At the r2SCAN+rVV10 level, the ligand transfer F* + Ga(CH3)3 → CH3* + GaF(CH3)2, which hands CH3 to a top Zr atom (originally bonded to 6 F) on beta-ZrF4 (-111) (1.80 nm² supercell) shows a C-Zr distance at the transition state (a bond that the reaction forms) of 2.27 Å, a Ga-F distance at the transition state (a bond that the reaction forms) of 1.91 Å, a Ga-C distance at the transition state (a bond that the reaction breaks) of 2.83 Å, a F-Zr distance at the transition state (a bond that the reaction breaks) of 2.09 Å and a lower bound on the transition state's imaginary frequency of 47 cm-1.